Computed values

Within r2SCAN meta-GGA, La2Pt3CuSi4 (P-4m2) is found to have an absorption of a small sphere in water (400 to 700 nm) of 20 μm²/μm³ and an absorption of a small sphere in water (700 to 1350 nm) of 7.9 μm²/μm³.